Simulation summary

amorphous HfO2 with 6.7 OH per nm², (cyclopentadienyl)tris(dimethylamido)hafnium adsorbed on a full inhibitor layer of HCOOH (bound by HCOOH + OH* → CHO2* + H2O; 6.7 per nm²), less one molecule per cell,, 1.19 nm² cell / r2SCAN+rVV10 (remark: one patch of a glass that a learned potential made) / shortest distance from the molecule's H to the surface's Hf 3.33 Å / height of the precursor's Hf relative to the undisturbed layer's topmost non-H atom 2.0 Å / net charge of the adsorbed molecule by Bader charge analysis 0.05 e